Computed values

Compound & Case & Theory & Remark & Isotropic static electronic polarizability [Å^3] \\
\hline
gaseous TaF5(AsH3) & name: (arsine)pentafluorotantalum & ωB97M-V without VV10//ωB97X-D3(BJ) & not checked against measurements & 10.9 \\
gaseous InMe3(PH3) & name: trimethyl(phosphine)indium & ωB97M-V without VV10//ωB97X-D3(BJ) & not checked against measurements & 16.3 \\
gaseous GaH(PH3) & name: hydrido(phosphine)gallium & ωB97M-V without VV10//ωB97X-D3(BJ) & not checked against measurements & 11.2 \\
gaseous SiHF2I & name: difluoroiodosilane & ωB97M-V without VV10//ωB97X-D3(BJ) & not checked against measurements & 8.60 \\